Computed values

r2SCAN+rVV10 predicts that Bi2Au5Sb2 (space group #12) has a states at Fermi level with spin-orbit coupling of 0.39 per eV per atom.
DFT-r2SCAN gives Y2InSn (space group P4/mmm) a mean Bader basin volume (Y) of 18.7 Å³, a mean Bader basin volume (In) of 32.3 Å³ and a mean Bader basin volume (Sn) of 36.1 Å³.
r2SCAN+rVV10 predicts that C16H12FIO2S (space group P-1) has a hole mass (at 15° from a) of 1.7 m_e and a hole mass (at 20° from [10−1]) of 2.8 m_e.
DFT-r2SCAN gives AlBiO3 (space group #140) an electrons per atom (filled shells, O 2p) of 5.1 and a band centre from the valence band top (filled shells, O 2p) of -2.71 eV.
r2SCAN+U+rVV10 predicts that Co2PoO3Cl2 (space group #11) has a formation energy of -1.15 eV/atom.
r2SCAN+U shifted to the HSE06 gap gives VBaF6 (space group #12) an onset of direct absorption at 1 per μm of 3.39 eV, a calculated onset above band gap of 0.17 eV, an onset of direct absorption at 10 per μm of 6.18 eV, a direct absorption at 589 nm of 0.00 per μm and an efficiency of an ideal solar cell 0.5 μm thick by direct absorption of 0.7 %.
DFT-r2SCAN gives CuScSnSeS2 (space group Cmcm) a field gradient Vzz (S) of 2.50 ×10²¹ V/m², a field gradient's asymmetry (S) of 0.34, a quadrupole coupling size (S) of 4.20 MHz and a highest NQR line (S) of 2.14 MHz.
DFT-r2SCAN gives TlLuC2O6 (space group #15) a mean Bader charge (Tl) of 0.84 e, a mean Bader charge (Lu) of 2.33 e, a mean Bader charge (C) of 2.39 e and a mean Bader charge (O) of -1.33 e.
r2SCAN+U gives UK5Br8 (space group #82) a nearest neighbours (U–Br) of 3.03 Å and a nearest neighbours (K–Br) of 3.23 Å.
DFT-r2SCAN gives Ra3Tl2O5Cl2 (space group #139) an interband ε2 (0.5 eV) of 0.00, an interband ε2 (0.75 eV) of 0.00, an interband ε2 (1 eV) of 0.05, an interband ε2 (1.25 eV) of 1.6, an interband ε2 (1.5 eV) of 1.5 and an interband ε2 (2 eV) of 0.93.
DFT-HSE06 predicts that Pt2AgS4 (space group #227) has a calculated band gap of 0.00 eV.
DFT-r2SCAN gives Pt4PdSr2Ge3 (space group #115) a states at Fermi level with spin-orbit coupling of 0.53 per eV per atom.
DFT-HSE06 gives Pr4K5Si4O16F (space group #82) (remark: 4f levels left out) a calculated band gap of 6.84 eV.
DFT-r2SCAN gives Ga2Au2AgCa (space group #164) a colour CIELAB (L*) of 84, a colour CIELAB (a*) of -4, a colour CIELAB (b*) of 6 and a colour CIELAB (C*) of 8.
DFT-r2SCAN predicts that Ga5ZnY (space group #123) has a reflectance (450 nm) of 71 %, a reflectance (550 nm) of 73 %, a reflectance (633 nm) of 77 % and a reflectance (650 nm) of 78 %.
DFT-r2SCAN gives HfTiRuRh (space group P4mm) a plasma frequency of 4.86 eV, a rms Fermi velocity of 4.65 ×10⁵ m/s, a resistivity times mean free path of 10.3 ×10⁻¹⁶ Ω m², a lowest plasma frequency of 4.37 eV, a highest plasma frequency of 5.08 eV and a resistivity times mean free path along best axis of 9.08 ×10⁻¹⁶ Ω m².
DFT-r2SCAN gives Zn5Ir2Ca5 (space group #12) a reflectance (450 nm) of 48 %, a reflectance (550 nm) of 51 %, a reflectance (633 nm) of 54 % and a reflectance (650 nm) of 54 %.
DFT-r2SCAN gives Rh2GdSi2 (space group #139) a mean Bader basin volume (Gd) of 16.5 Å³, a mean Bader basin volume (Rh) of 18.7 Å³ and a mean Bader basin volume (Si) of 14.1 Å³.
r2SCAN+rVV10 predicts that dipotassium tritelluride (space group #62) has an electron density of states mass of 1.1 m_e, an effective density of conduction states at 300 K of 2.9e+19 per cm³, a distance to the next conduction band of 0.00 eV, a hole mass of 1.4 m_e, a hole density of states mass of 2.5 m_e and an effective density of valence states at 300 K of 9.7e+19 per cm³.
r2SCAN+rVV10 predicts that C20H12Cd3N2O12 (space group #2) has an elastic constant (C24) of -12.1 GPa, an elastic constant (C25) of -0.9 GPa, an elastic constant (C26) of -6.5 GPa, an elastic constant (C34) of -36.6 GPa, an elastic constant (C35) of -9.0 GPa and an elastic constant (C36) of 7.8 GPa.
DFT-HSE06 predicts that Y5O4F7 (space group #41) has a calculated least direct gap of 6.98 eV and a calculated band gap with spin-orbit coupling of 6.97 eV.
r2SCAN+U gives ordered Sr0.75Ca0.25FeO3 (space group #38) a mean Bader charge (Sr) of 1.63 e, a mean Bader charge (Ca) of 1.64 e, a mean Bader charge (Fe) of 1.97 e and a mean Bader charge (O) of -1.20 e.
DFT-r2SCAN predicts that Mo2Nb3Ta4 (space group #2) has a plasma frequency of 5.22 eV, a rms Fermi velocity of 4.22 ×10⁵ m/s, a resistivity times mean free path of 8.51 ×10⁻¹⁶ Ω m², a lowest plasma frequency of 4.89 eV, a highest plasma frequency of 5.68 eV and a resistivity times mean free path along best axis of 7.03 ×10⁻¹⁶ Ω m².
r2SCAN+rVV10 predicts that ScYSbTe (space group #160) has a plasma frequency of 2.51 eV, a rms Fermi velocity of 3.59 ×10⁵ m/s, a resistivity times mean free path of 29.9 ×10⁻¹⁶ Ω m², a lowest plasma frequency of 1.73 eV, a highest plasma frequency of 2.82 eV and a resistivity times mean free path along best axis of 24.1 ×10⁻¹⁶ Ω m².